With HISS, we obtain for the C–Si complex (C_O–Si_Hf) in monoclinic HfO2 (O sublattice position coordinated by 3 Hf atoms, mean separation 2.08 Å, total spin magnetization 1 μB (charge state +3), 0 μB (charge state +2)) (remark: it has rearranged away from the named sites; such values missed their lab check) a photon energy of vertical emission on electron capture at charge +3, if radiative of 1.77 eV and a vertical photoionization energy for electron emission from charge state +2 of 4.88 eV.

Calculations on N on C's site next to a vacancy of C in 4H-SiC (P63mc) (on the hexagonal site of C and the quasi-cubic site of C, net spin 0 μB at charge +1 and 1 μB at charge 0, in a metastable form at charge +1) with hybrid DFT (HSE06) (remark: such energies were too low in their lab check) yield a photon energy of vertical emission on electron capture at charge +1, if radiative of 0.87 eV, a vertical photoionization energy for electron emission from charge state 0 of 2.02 eV, a vertical photoluminescence energy for hole capture at charge 0 of 1.13 eV and an E_abs for hole photoemission to the valence band from q = +1 (vertical) of 2.27 eV.